Computed values

Formula; Symmetry; Theory; Density of states within about 0.2 eV of the Fermi level [states/eV per atom]
HfTiP; P-62m, no. 189; HSE12; 0.390